Simulation summary

wurtzite AlN [P63mc], B on Al's site next to O on N's site, charge +1, atom: B with 3 N at 1.53 Å, part of the defect / PBEsol ΔSCF on r2SCAN geometries (remark: such values missed their lab check, which had only other elements) / core-level B 1s binding-energy shift (relative to B on Al's site at charge 0): 0.59 eV
β-Si₃N₄ (0001) facet functionalized with NH₂ at 6.0/nm² and NH at 6.0/nm², B atom (in B2H5; bonded to 3 H and B, and to N of the surface; one of 2 alike) of the adsorbed product of the step N-H* + B2H6 → N-B2H5* + H2, surface coverage 0.67 nm⁻² / PBEsol ΔSCF on r2SCAN+rVV10 geometries (remark: not checked against measurements; the product may have lower forms) / core-level B 1s binding-energy shift (relative to B bonded to 4 H and B in gaseous B2H6): -3.18 eV
bare Ge(100) p(2×2) surface with tilted dimers, B atom (in B2H6; bonded to 4 H) of reacted B2H6 (rearranged), surface coverage 0.78 nm⁻² / r2SCAN ΔSCF on r2SCAN+rVV10 geometries (remark: not checked against measurements; other products may be lower) / core-level B 1s binding-energy shift (relative to B bonded to 4 H and B in gaseous B2H6): -3.12 eV / initial-state part of the B 1s shift (relative to B bonded to 4 H and B in gaseous B2H6): -0.22 eV / final-state (screening) part of the B 1s shift (relative to B bonded to 4 H and B in gaseous B2H6): -2.90 eV
low quartz (SiO₂), B_Si–F_O complex, charge 0, atom: B with 3 O at 1.36 to 1.37 Å, part of the defect / r2SCAN ΔSCF (remark: such values missed their lab check, which had only other elements) / core-level B 1s binding-energy shift (relative to B on Si's site at charge -1): 1.52 eV / initial-state part of the B 1s shift (relative to B on Si's site at charge -1): 1.45 eV / final-state (screening) part of the B 1s shift (relative to B on Si's site at charge -1): 0.07 eV